Simulation summary

At the CHGNet 0.3.0+D3(BJ) (machine-learned potential) level, Sb2Te3 (space group R-3m) (at 3 GPa) shows a lowest ω_opt(Γ) (< 0 if imaginary) of 21.58 cm^-1.
At the GGA-PBEsol level, Al₂AsP (space group R3m) (+4.5% (0001) biaxial strain, out-of-plane dimension fixed) shows a lowest ω_opt(Γ) (< 0 if imaginary) of 92.65 cm^-1 and a direction-averaged optical dielectric constant of 9.379.